Simulation summary

crystal	symmetry	system	functional	theoretical band-gap energy [eV]
Cd3SnTe4	I-42m	on the lattice of Zn3SnTe4	r2SCAN meta-GGA	0.70